Relaxed structures from a DFT study of interstitial Ni at the Ga core of the Frank partial of vacancy type in GaAs (F-43m)

They can include metastable forms and reference structures, such as a clean host or a free molecule. Learned potentials proposed many of the starting structures, and made any amorphous part.

The defect in the dipole's cell (As308Ga308Ni, charge +1, net moment 1 μB), relaxed in r2SCAN:
617
Lattice="21.3215 -21.2769 -1.8854 20.0624 21.2769 1.9412 0 0 16.0337" pbc="T T T"
As 23.972 -11.869 0.049
Ga 26.29 -11.034 0.026
As 26.294 -8.572 0.03
Ga 28.541 -7.606 0.003
As 33.074 -7.452 0.031
Ga 7.865 -6.644 0.042
As 28.526 -5.187 0.021
Ga 23.998 -4.544 0.041
As 7.915 -4.175 0.031
Ga 30.576 -3.876 0.03
As 35.289 -3.734 0.05
Ga 10.278 -3.621 -0.032
Ga 3.357 -2.958 0.03
Ga 26.297 -1.245 0.045
As 3.501 -0.473 0.042
As 37.721 -0.353 0.047
As 19.114 -18.339 0.091
Ga 21.501 -17.576 0.093
As 21.587 -15.113 0.072
Ga 23.944 -14.333 0.059
Ga 16.954 -14.097 0.076
As 17.003 -11.634 0.07
Ga 19.349 -10.947 0.064
Ga 12.429 -10.407 0.077
As 19.377 -8.499 0.062
As 12.444 -7.953 0.088
Ga 21.698 -7.755 0.052
Ga 14.812 -7.392 0.059
Ga 35.28 -6.263 0.05
As 21.701 -5.312 0.052
As 14.843 -4.961 0.061
Ga 17.187 -4.329 0.067
Ga 37.649 -2.85 0.055
As 24.046 -2.112 0.052
As 17.236 -1.91 0.089
Ga 19.546 -1.172 0.071
Ga 12.699 -0.597 0.094
Ga 29.591 -1.679 0.167
Ga 14.949 2.118 0.216
As 12.595 1.736 0.869
Ga 9.471 7.571 1.784
As 7.36 6.186 1.937
As 14.091 7.658 1.923
As 9.534 10.032 1.874
As 16.308 11.027 1.949
Ga 11.686 11.333 1.911
Ga 27.461 -14.288 2.033
As 27.474 -11.784 2.038
Ga 29.685 -10.622 2.012
As 29.759 -8.154 2.029
Ga 25.152 -7.763 2.038
Ga 31.894 -6.794 2.04
As 25.151 -5.311 2.038
Ga 27.409 -4.382 2.024
As 31.899 -4.276 2.041
As 4.508 -3.839 2.032
Ga 6.896 -3.169 2.033
As 27.726 -1.947 2.016
As 7.174 -0.655 2.022
As 34.108 -0.314 2.047
Ga 4.816 0.317 2.02
As 4.971 2.819 2.009
As 32.172 3.491 2.03
Ga 7.376 3.607 2.017
Ga 34.56 4.042 2.026
As 25.293 4.368 2.025
As 18.531 4.525 2.044
Ga 27.646 4.896 2.003
Ga 20.817 5.306 2.028
As 34.658 6.524 2.014
As 27.729 7.335 1.994
As 20.842 7.744 1.992
Ga 30.102 7.859 2.008
Ga 23.155 8.481 1.996
Ga 16.336 8.585 1.962
As 30.123 10.315 1.998
As 23.187 10.923 1.981
Ga 25.527 11.599 1.988
Ga 18.613 11.867 1.963
As 25.564 14.047 1.977
As 18.639 14.323 1.954
Ga 20.98 15.104 1.965
As 21.048 17.564 1.958
As 22.685 -18.405 2.102
Ga 17.95 -17.485 2.095
As 25.12 -15.145 2.066
As 18.068 -15.008 2.08
Ga 20.43 -14.273 2.077
As 20.482 -11.811 2.067
As 13.549 -11.334 2.071
Ga 22.818 -11.042 2.056
Ga 15.901 -10.714 2.073
As 22.842 -8.583 2.052
As 15.922 -8.265 2.074
As 8.958 -7.571 2.054
Ga 18.268 -7.622 2.067
Ga 11.307 -6.966 2.063
As 18.291 -5.186 2.071
As 11.322 -4.483 2.069
Ga 20.603 -4.454 2.06
Ga 13.73 -4.116 2.067
Ga 34.068 -2.949 2.052
As 20.667 -2.017 2.07
As 13.701 -1.72 2.075
Ga 22.964 -1.246 2.061
Ga 16.076 -1.075 2.082
Ga 38.962 0.459 2.051
Ga 31.97 1.014 2.116
As 22.966 1.18 2.052
As 16.249 1.317 2.092
Ga 25.263 1.968 2.052
Ga 18.514 2.096 2.063
Ga 13.99 5.264 2.126
As 11.566 4.748 2.537
As 12.738 1.498 3.384
As 10.848 6.887 3.661
Ga 12.896 8.281 3.905
As 12.892 10.715 3.923
As 15.152 14.251 3.943
As 17.509 17.599 3.948
As 19.976 20.877 3.948
Ga 26.276 -11.039 4.044
As 26.282 -8.578 4.045
As 12.448 -7.938 4.045
Ga 28.513 -7.582 4.027
As 33.079 -7.466 4.043
As 28.498 -5.182 4.035
Ga 24.013 -4.544 4.047
Ga 30.557 -3.888 4.036
Ga 3.358 -2.961 4.028
As 24.107 -2.109 4.049
Ga 29.542 -1.703 4.042
As 3.506 -0.477 3.999
Ga 1.17 0.398 3.994
As 30.538 0.496 4.047
Ga 35.387 0.523 4.048
As 26.4 1.163 4.046
Ga 15.033 2.114 4.026
As 8.552 2.612 4.045
As 35.628 3.053 4.035
Ga 3.753 3.653 3.995
As 28.741 4.12 4.039
As 21.909 4.456 4.038
Ga 31.128 4.489 4.045
Ga 24.214 5.2 4.047
Ga 17.425 5.349 4.046
As 31.215 6.942 4.019
Ga 33.58 7.485 4.021
As 24.269 7.625 4.001
As 17.436 7.782 3.986
Ga 26.612 8.262 3.981
Ga 19.732 8.588 3.997
As 26.644 10.697 3.982
As 19.748 11.036 3.974
Ga 29.016 11.247 3.999
Ga 15.132 11.772 3.951
Ga 22.075 11.797 3.982
As 22.121 14.253 3.972
Ga 24.476 14.964 3.983
Ga 17.471 15.13 3.956
Ga 19.878 18.4 3.957
As 19.116 -18.341 4.102
Ga 21.503 -17.58 4.106
As 21.585 -15.117 4.084
Ga 23.941 -14.339 4.074
Ga 16.951 -14.102 4.082
As 23.963 -11.874 4.062
As 17.004 -11.638 4.075
Ga 19.35 -10.947 4.072
Ga 12.438 -10.39 4.059
As 19.382 -8.497 4.069
Ga 21.704 -7.753 4.059
Ga 14.812 -7.37 4.084
Ga 7.858 -6.641 4.059
Ga 35.281 -6.266 4.058
As 21.712 -5.307 4.06
As 14.836 -4.933 4.094
Ga 17.186 -4.324 4.077
As 7.899 -4.168 4.063
As 35.29 -3.737 4.054
Ga 37.649 -2.85 4.063
As 17.236 -1.905 4.07
Ga 19.545 -1.164 4.063
Ga 26.368 -1.214 4.052
Ga 12.702 -0.787 4.134
As 37.726 -0.353 4.056
Ga 8.246 0.11 4.147
As 19.549 1.266 4.095
Ga 21.844 2.023 4.055
As 15.165 4.507 4.086
Ga 10.267 -3.645 4.176
Ga 11.023 3.092 4.25
As 10.348 -1.226 4.815
Ga 28.617 1.836 4.799
Ga 9.558 7.327 5.786
As 9.597 9.88 5.831
As 7.348 6.148 5.9
As 13.992 7.528 5.938
Ga 11.685 11.31 5.925
Ga 27.495 -14.31 6.047
As 27.489 -11.802 6.035
Ga 29.716 -10.666 5.956
As 29.774 -8.185 6.003
Ga 31.891 -6.783 6.037
Ga 27.407 -4.381 6.045
As 31.891 -4.263 6.045
As 4.471 -3.854 6.041
As 27.746 -1.95 6.045
As 34.137 -0.332 6.049
Ga 4.667 0.338 6.03
Ga 31.946 0.879 6.041
Ga 25.216 1.918 6.039
As 4.953 2.821 5.999
As 32.162 3.416 6.03
Ga 7.376 3.599 6.017
Ga 34.536 4.029 6.034
As 25.34 4.345 6.028
Ga 27.668 5.063 6.024
Ga 20.801 5.297 6.042
As 34.655 6.514 6.026
As 27.713 7.457 6.012
As 20.855 7.737 5.998
Ga 30.108 7.888 6.015
Ga 16.248 8.517 5.98
Ga 23.165 8.485 6.003
As 30.133 10.338 6.007
As 23.188 10.924 5.989
As 16.283 10.981 5.961
Ga 25.535 11.573 5.996
Ga 18.592 11.844 5.974
As 25.564 14.029 5.99
As 18.63 14.307 5.963
Ga 20.972 15.096 5.972
As 21.047 17.558 5.962
As 22.697 -18.405 6.114
Ga 17.947 -17.484 6.101
As 25.139 -15.147 6.075
As 18.065 -15.006 6.089
Ga 20.425 -14.273 6.086
As 20.479 -11.81 6.077
As 13.539 -11.313 6.077
Ga 22.814 -11.04 6.067
Ga 15.901 -10.726 6.078
As 22.84 -8.582 6.064
As 15.925 -8.283 6.076
Ga 25.148 -7.761 6.051
As 8.972 -7.578 6.061
Ga 18.269 -7.625 6.074
Ga 11.357 -7.095 6.077
As 25.15 -5.31 6.053
As 18.29 -5.191 6.076
As 11.408 -4.667 6.083
Ga 20.603 -4.457 6.065
Ga 13.742 -4.012 6.1
Ga 6.837 -3.17 6.064
Ga 34.077 -2.948 6.054
As 20.661 -2.023 6.067
As 13.846 -1.567 6.142
Ga 22.974 -1.256 6.054
Ga 16.192 -1.031 6.087
As 6.923 -0.639 6.083
Ga 38.977 0.456 6.059
As 22.939 1.17 6.05
As 16.045 1.371 6.134
Ga 18.374 2.114 6.08
As 18.502 4.539 6.07
Ga 13.892 5.079 6.072
As 12.104 3.434 6.382
As 10.378 -1.19 7.342
Ga 28.617 1.838 7.274
As 10.704 6.864 7.843
Ga 12.828 8.202 7.935
As 12.875 10.665 7.934
Ga 26.289 -11.039 8.044
As 26.291 -8.58 8.049
Ga 28.537 -7.615 8.022
As 33.074 -7.453 8.046
As 28.511 -5.204 8.04
As 7.915 -4.174 8.048
Ga 10.277 -3.621 7.985
Ga 3.357 -2.958 8.047
Ga 29.543 -1.705 8.036
Ga 26.365 -1.209 8.033
Ga 8.332 0.206 7.963
Ga 1.168 0.399 8.036
As 30.535 0.497 8.032
Ga 35.387 0.521 8.05
As 26.4 1.167 8.033
As 19.555 1.26 8.049
Ga 21.848 2.021 8.049
As 8.585 2.821 8.045
As 35.628 3.05 8.036
Ga 3.773 3.653 8.005
As 28.741 4.126 8.015
As 21.917 4.453 8.038
Ga 31.128 4.491 8.011
Ga 24.219 5.198 8.011
As 31.215 6.945 8.016
Ga 33.577 7.5 8.022
As 24.267 7.624 8.012
As 17.444 7.782 7.981
Ga 26.61 8.259 8.039
Ga 19.738 8.585 7.991
As 26.641 10.694 8.016
As 19.749 11.032 7.98
Ga 29.01 11.244 8.01
Ga 15.112 11.756 7.956
Ga 22.073 11.793 7.99
As 15.146 14.242 7.951
As 22.112 14.246 7.98
Ga 24.463 14.953 7.986
Ga 17.468 15.127 7.963
As 17.512 17.599 7.955
Ga 19.886 18.402 7.964
As 20.005 20.88 7.956
As 19.113 -18.34 8.107
Ga 21.501 -17.577 8.11
As 21.587 -15.114 8.089
Ga 23.944 -14.336 8.076
Ga 16.954 -14.096 8.093
As 23.97 -11.872 8.066
As 17.004 -11.633 8.086
Ga 19.35 -10.945 8.081
Ga 12.429 -10.407 8.094
As 19.38 -8.496 8.079
As 12.444 -7.953 8.106
Ga 21.702 -7.751 8.069
Ga 14.812 -7.392 8.075
Ga 7.865 -6.644 8.06
Ga 35.28 -6.264 8.066
As 21.709 -5.306 8.069
As 14.844 -4.96 8.077
Ga 24.009 -4.542 8.058
Ga 17.188 -4.328 8.082
Ga 30.558 -3.89 8.053
As 35.29 -3.736 8.061
Ga 37.65 -2.851 8.07
As 24.106 -2.107 8.057
As 17.235 -1.909 8.101
Ga 19.545 -1.17 8.077
Ga 12.696 -0.593 8.112
As 3.501 -0.473 8.059
As 37.727 -0.354 8.063
As 15.105 4.523 8.116
Ga 17.38 5.352 8.079
Ga 14.945 2.12 8.233
Ga 10.727 4.353 8.161
As 12.591 1.739 8.889
Ga 9.471 7.571 9.802
As 14.091 7.658 9.94
As 9.532 10.032 9.892
Ga 11.685 11.332 9.927
Ga 29.685 -10.621 10.032
As 29.759 -8.153 10.048
Ga 27.409 -4.383 10.043
As 4.507 -3.838 10.049
Ga 22.963 -1.246 10.049
As 7.174 -0.654 10.04
As 34.107 -0.314 10.05
Ga 4.816 0.317 10.037
Ga 31.969 1.015 9.962
Ga 25.263 1.968 10.029
As 4.971 2.819 10.027
As 32.172 3.491 10.029
Ga 7.376 3.607 10.034
Ga 34.561 4.043 10.037
As 25.293 4.367 10.037
Ga 20.817 5.306 10.04
As 7.36 6.186 9.955
As 34.658 6.524 10.028
As 27.728 7.336 10.032
As 20.842 7.744 10.009
Ga 30.102 7.86 10.023
Ga 23.155 8.481 10.013
Ga 16.336 8.585 9.979
As 30.123 10.315 10.016
As 23.187 10.923 9.999
As 16.308 11.027 9.966
Ga 25.527 11.599 10.005
Ga 18.613 11.866 9.98
As 25.564 14.047 9.994
As 18.64 14.322 9.971
Ga 20.98 15.104 9.982
As 21.049 17.564 9.975
As 22.685 -18.406 10.119
Ga 17.951 -17.486 10.11
As 25.12 -15.145 10.083
As 18.068 -15.008 10.097
Ga 20.43 -14.274 10.094
Ga 27.461 -14.288 10.051
As 20.482 -11.811 10.084
As 27.474 -11.784 10.057
As 13.543 -11.344 10.087
Ga 22.818 -11.042 10.072
Ga 15.897 -10.72 10.09
As 22.842 -8.583 10.07
As 15.919 -8.27 10.09
Ga 25.152 -7.764 10.056
As 8.958 -7.573 10.072
Ga 18.266 -7.624 10.083
Ga 11.307 -6.967 10.08
Ga 31.894 -6.793 10.055
As 25.151 -5.311 10.061
As 18.29 -5.188 10.087
As 11.322 -4.484 10.086
Ga 20.602 -4.455 10.075
As 31.899 -4.275 10.053
Ga 13.73 -4.115 10.083
Ga 6.895 -3.169 10.05
Ga 34.068 -2.949 10.058
As 20.666 -2.018 10.069
As 27.726 -1.948 10.06
As 13.7 -1.72 10.091
Ga 16.076 -1.075 10.095
Ga 38.961 0.458 10.068
As 22.966 1.18 10.053
As 16.248 1.317 10.107
Ga 18.513 2.096 10.076
As 18.531 4.525 10.059
Ga 27.645 4.897 10.051
Ga 13.989 5.264 10.143
As 11.566 4.748 10.554
As 12.739 1.499 11.403
As 10.848 6.887 11.678
Ga 29.591 -1.677 11.912
Ga 12.896 8.281 11.922
As 12.892 10.715 11.939
Ga 28.517 -7.573 12.048
Ga 3.357 -2.961 12.045
Ga 26.3 -1.251 12.039
As 3.506 -0.477 12.017
Ga 1.169 0.398 12.012
As 30.594 0.527 11.997
As 26.335 1.134 12.04
Ga 15.035 2.113 12.043
As 35.629 3.052 12.046
Ga 3.753 3.653 12.012
As 31.205 6.921 12.031
Ga 33.573 7.473 12.035
As 24.268 7.622 12.018
As 17.436 7.781 12.003
Ga 26.609 8.268 12.004
Ga 19.732 8.587 12.014
As 26.642 10.702 12.003
As 19.748 11.035 11.992
Ga 29.015 11.245 12.017
Ga 15.132 11.772 11.968
Ga 22.074 11.797 12
As 15.152 14.251 11.959
As 22.121 14.252 11.989
Ga 24.475 14.965 12
Ga 17.471 15.13 11.973
As 17.509 17.599 11.964
Ga 19.878 18.4 11.974
As 19.975 20.877 11.966
As 19.115 -18.341 12.118
Ga 21.503 -17.58 12.123
As 21.586 -15.116 12.101
Ga 23.942 -14.338 12.091
Ga 16.949 -14.105 12.099
As 23.965 -11.872 12.079
As 17.001 -11.642 12.091
Ga 19.348 -10.95 12.089
Ga 26.278 -11.033 12.062
Ga 12.434 -10.397 12.076
As 26.285 -8.569 12.065
As 19.377 -8.502 12.086
As 12.446 -7.943 12.061
Ga 21.699 -7.758 12.076
As 33.079 -7.464 12.058
Ga 14.81 -7.374 12.1
Ga 7.858 -6.64 12.075
Ga 35.281 -6.264 12.073
As 21.704 -5.315 12.078
As 28.514 -5.165 12.053
As 14.834 -4.937 12.11
Ga 24.001 -4.546 12.064
Ga 17.183 -4.326 12.092
As 7.9 -4.168 12.079
Ga 30.575 -3.873 12.059
As 35.289 -3.735 12.065
Ga 37.648 -2.849 12.079
As 24.047 -2.115 12.055
As 17.235 -1.907 12.081
Ga 19.545 -1.166 12.069
As 37.72 -0.352 12.071
Ga 35.378 0.525 12.056
As 19.55 1.264 12.107
Ga 21.846 2.021 12.064
As 8.553 2.613 12.062
As 28.739 4.067 12.097
As 15.165 4.506 12.103
As 21.904 4.453 12.052
Ga 31.127 4.462 12.058
Ga 24.207 5.196 12.056
Ga 17.426 5.348 12.062
Ga 10.267 -3.645 12.192
Ga 12.704 -0.788 12.151
Ga 8.247 0.11 12.164
Ga 11.024 3.093 12.268
Ga 28.57 1.737 12.728
As 10.35 -1.226 12.832
Ga 9.558 7.328 13.803
As 9.599 9.881 13.849
As 7.348 6.148 13.917
Ga 11.686 11.311 13.942
Ga 29.715 -10.667 13.973
As 29.776 -8.183 14.021
Ga 4.668 0.338 14.047
As 4.954 2.821 14.016
As 32.172 3.416 14.047
Ga 7.376 3.599 14.035
As 25.323 4.34 14.045
Ga 27.646 5.052 14.04
As 34.651 6.509 14.043
As 27.711 7.445 14.028
As 13.992 7.528 13.955
As 20.854 7.735 14.015
Ga 30.106 7.873 14.032
Ga 16.248 8.517 13.997
Ga 23.164 8.482 14.02
As 30.131 10.326 14.024
As 23.187 10.922 14.006
As 16.283 10.981 13.978
Ga 25.532 11.58 14.013
Ga 18.592 11.844 13.991
As 25.563 14.033 14.007
As 18.629 14.307 13.98
Ga 20.972 15.096 13.989
As 21.046 17.558 13.979
As 22.696 -18.404 14.131
Ga 17.949 -17.484 14.119
As 25.139 -15.146 14.091
As 18.065 -15.006 14.106
Ga 20.426 -14.272 14.102
Ga 27.495 -14.309 14.064
As 20.481 -11.808 14.093
As 27.489 -11.8 14.052
As 13.533 -11.324 14.094
Ga 22.816 -11.036 14.083
Ga 15.895 -10.734 14.095
As 22.844 -8.575 14.08
As 15.919 -8.289 14.093
Ga 25.151 -7.745 14.068
As 8.972 -7.58 14.077
Ga 18.263 -7.631 14.091
Ga 11.356 -7.096 14.093
Ga 31.893 -6.785 14.054
As 25.161 -5.286 14.07
As 18.283 -5.196 14.093
As 11.408 -4.668 14.1
Ga 20.595 -4.463 14.082
Ga 27.433 -4.362 14.062
As 31.899 -4.261 14.061
Ga 13.742 -4.013 14.117
As 4.471 -3.853 14.058
Ga 6.837 -3.17 14.08
Ga 34.082 -2.954 14.071
As 20.638 -2.028 14.084
As 27.597 -1.885 14.061
Ga 22.943 -1.26 14.071
Ga 16.198 -1.033 14.104
As 6.924 -0.639 14.1
Ni 29.374 -0.326 14.058
As 34.138 -0.338 14.065
Ga 38.972 0.456 14.076
Ga 31.971 0.895 14.058
As 22.926 1.167 14.067
As 16.048 1.369 14.15
Ga 25.201 1.915 14.056
Ga 18.378 2.11 14.096
Ga 34.549 4.025 14.051
As 18.501 4.536 14.086
Ga 13.894 5.079 14.089
Ga 20.8 5.294 14.059
As 13.85 -1.569 14.158
As 12.105 3.437 14.401
As 10.38 -1.191 15.358
Ga 28.57 1.739 15.377
As 10.705 6.866 15.859
Ga 8.333 0.205 15.98
Ga 3.773 3.654 16.021
As 28.738 4.073 15.99
Ga 31.128 4.463 16.031
Ga 24.212 5.194 16.035
As 31.205 6.922 16.037
Ga 33.569 7.487 16.041
As 24.266 7.621 16.029
As 17.444 7.781 15.998
Ga 12.829 8.203 15.952
Ga 26.607 8.265 16.049
Ga 19.738 8.585 16.008
As 12.876 10.667 15.951
As 26.639 10.697 16.028
As 19.748 11.031 15.997
Ga 29.01 11.242 16.026
Ga 15.112 11.758 15.973
Ga 22.072 11.792 16.007
As 15.146 14.244 15.968
As 22.112 14.246 15.997
Ga 24.462 14.954 16.004
Ga 17.467 15.128 15.98
As 17.51 17.6 15.972
Ga 19.885 18.403 15.981
As 20.002 20.88 15.973
Ga 1.167 0.399 16.052
As 30.592 0.529 16.116
Ga 35.379 0.523 16.075
As 26.336 1.139 16.074
As 19.556 1.259 16.07
Ga 21.85 2.018 16.074
As 8.585 2.821 16.062
As 35.629 3.05 16.058
As 15.107 4.522 16.133
As 21.912 4.451 16.058
Ga 17.382 5.351 16.096
Ga 10.727 4.358 16.178
